Computed values

crystal & symmetry & case & functional & remark & result \\
\hline
C$_{8}$HN$_{4}$O$_{2}$Rb & P2$_{1}$/c & (101) facet, top layer OH (out of C$_{3}$OH), then CN (out of CN$_{2}$), a half layer of Rb$_{2}$C$_{8}$O$_{2}$N$_{2}$, N (out of CN$_{2}$), 3 C (out of C$_{3}$OH) and N & r²SCAN+rVV10 & - & direction-averaged surface stress (tensile positive) 0.1 N/m \\
cubic antiperovskite Ca$_{3}$BiN & - & C$_{Bi}$ defect & r²SCAN with HSE06 band edges & - & number of unpaired electrons per defect of charge 0 1; number of unpaired electrons per defect of charge -1 0.00 \\
ZrSnS3 & Pnma & - & r²SCAN+rVV10 & - & ΔH$_{f}$ -1.30 eV atom⁻¹ \\
Er(OH)$_{2}$Cl & P2$_{1}$/m & (10$\bar{1}$) facet, top layer Cl (out of OCl), then Er, O (out of OCl) and H, from the bulk band edges & HSE06 & 4f levels left out & ionization potential (IP) 9.51 eV \\
Hf$_{2}$Fe$_{12}$P$_{7}$ & P$\bar{6}$ & - & r2SCAN & - & Fe–P nearest-neighbor distance 2.16 Å; Hf–P nearest-neighbor distance 2.74 Å \\
Mn$_{x}$Co$_{1-x}$Pt$_{3}$ (x = 0.75) & Pm$\bar{3}$m & configurationally random alloy & r2SCAN & - & mean Mn–Pt NN distance 2.76 Å; mean Co–Pt NN distance 2.75 Å \\
TaMnGe & P$\bar{6}$2m & (10$\bar{1}$0) facet, top layer TaMnGe, then Mn & r2SCAN & - & work function Φ 4.44 eV \\
RbTi$_{2}$Br$_{9}$ & P2/c & Sr$_{Rb}$ defect & r²SCAN+rVV10 with HSE06 band edges & further charges may be stable & number of unpaired electrons per defect of charge +1 0.00; number of unpaired electrons per defect of charge 0 1 \\
LaYNi2P2 & P-3m1 & (0001) surface, ending in half a plane of La over NiP & r2SCAN & - & outward relaxation of surface La atoms relative to the slab center -0.36 Å \\
3C-silicon carbide & - & migration of the B$_{C}$–v$_{C}$ pair, charge state +1 & HSE06 & this method missed its lab check & E$_{m}$ (3D) 5.60 eV \\
MgInAlSe$_{4}$ & I$\bar{4}$ & v$_{Al}^{0}$ defect, Al-rich conditions & r²SCAN+rVV10 & - & formation energy before relaxation 5.92 eV; change in total magnetic moment 1 μB \\
perovskite yttrium scandate & - & Zr$_{Sc}$ defect & HSE06 & - & (+/0) donor level above the valence band 5.50 eV; (+/0) donor level below the conduction band 0.83 eV; (0/2-) transition level above the valence band 5.52 eV; (0/2-) transition level below the conduction band 0.81 eV; (2-/3-) triple acceptor level above the valence band 6.32 eV; (2-/3-) triple acceptor level below the conduction band 0.01 eV \\
YAl$_{3}$O$_{6}$ & C2/c & v$_{O}^{0}$ defect, 8f position, fractional coordinates 0.14, -0.03, 0.53, oxygen-rich environment & r2SCAN & - & formation enthalpy 6.54 eV \\
Sr$_{5}$Co$_{2}$N$_{4}$ & P4/ncc & (001) facet, top layer 4 Sr, then 4 N, from the bulk band edges & r2SCAN & The ionisation energy lies outside the usual range, so it may be wrong & ionization potential (IP) 1.67 eV \\
MnGaGe & P4/nmm & (001) facet, top layer Ga, then Ge & r2SCAN & - & outward relaxation of surface Ga atoms relative to the slab center 0.11 Å \\
RbAg$_{3}$S$_{2}$ & C2/m & Ba$_{Rb}$ defect & r²SCAN with HSE06 band edges & - & (+/0) donor level above the valence band 1.12 eV; (+/0) donor level below the conduction band 0.02 eV \\
Y$_{3}$Ag$_{2}$Au & P4/mmm & (103) facet, top layer Y$_{3}$Ag$_{2}$Au, then Y$_{3}$Ag$_{2}$Au & r2SCAN & - & work function Φ 3.34 eV \\
Ba$_{2}$CaBi$_{2}$ & Cmc2$_{1}$ & Ca$_{i}$ defect, in the growth limit that most favours this defect & r²SCAN+rVV10 with HSE06 band edges & further charges may be stable & midgap formation energy 0.00 eV \\
In$_{3}$AsSe$_{6}$ & P$\bar{1}$ & In$_{i}$ defect & HSE06 & - & (3+/+) transition level above the valence band 0.70 eV; (3+/+) transition level below the conduction band 0.72 eV \\
theta-CuGa$_{2}$ & P4/mmm & v$_{Ga}^{0}$ defect, Ga-rich conditions & r2SCAN & - & formation energy before relaxation 1.11 eV; change in total magnetic moment 0.0 μB \\
GeVO$_{2}$ & R$\bar{3}$m & (0001) facet, top layer a half layer of Ge, then O & r2SCAN & - & local moment on the vanadium atoms nearest the surface 1.30 μB \\
η2-CuAl & - & dilute solid solution of titanium & r2SCAN & it replaces Al & heat of solution ΔH$_{sol}$ at the solubility limit 1.59 eV; volume change of the host lattice 2.5 Å³ per solute atom \\
HoAsO$_{4}$ (holmium arsenate) & I4$_{1}$/amd & As$_{Ho}$ defect, in the growth limit that most favours this defect & r²SCAN with HSE06 band edges & further charges may be stable & midgap formation energy 1.39 eV \\
CaBi2O4 & C2/c & O vacancy, site 8f at 0.1 0.06 0.28, in the growth that favours it most & r²SCAN with HSE06 band edges & further charges may be stable & defect formation energy ΔH$_{D}$,q (q = +2, E$_{F}$ = E$_{V}$) -3.05 eV; defect formation energy ΔH$_{D}$,q (q = +1, E$_{F}$ = E$_{V}$) -0.69 eV; defect formation energy ΔH$_{D}$,q (q = 0, E$_{F}$ = E$_{V}$) 1.76 eV \\